crystal, space group, system, experiment, functional, formation energy [eV/atom]
Nb3N4, Pm-3m, -, -, r²SCAN, -1.08
Sc3Ru4Sn, "Im-3m, No. 229", -, -, r²SCAN, -0.59
LaSmO2Te, I4mm, -, -, HSE06, -3.14
B1 MgS, -, -, formation enthalpy -346 kJ/mol (298.15 K), HSE06, -1.59
double perovskite Cs2AgInF6, -, -, -, r²SCAN, -2.64
TiO2, C2/m, -, "TiO2 (rutile, P42/mnm): formation enthalpy -945 kJ/mol (298 K)", r²SCAN, -3.27
Ru4SnGe3, "R3, No. 146", -, -, r²SCAN, -0.17
Pb4La4Ti7O24, "P-43m, No. 215", -, -, r²SCANh, -3.03
ZnInSe2, P3m1, -, -, r²SCAN, -0.70
TiCl2, "P6_3/mmc, No. 194", non-spin-polarized, TiCl2 (P-3m1): formation enthalpy -513.8 kJ/mol (298 K), HSE06+D3, -1.73
Cu6BeSe2, "P-4m2, No. 115", -, -, PBEsol, -0.08
V(O2)F3, "Cmcm, No. 63", -, -, r²SCAN+U+rVV10, -2.09